DFT (PBEsol) predicts that tetragonal Ti$_3$AuZn$_2$ in P4mm has a crystal density of 8.398 g/cm³, an average nearest-neighbor distance of 2.701 angstrom, an a-axis length of 3.195 angstrom, a c lattice constant of 9.129 angstrom and an avg. NN distance at the Au site (14 neighbors) of 2.894 angstrom.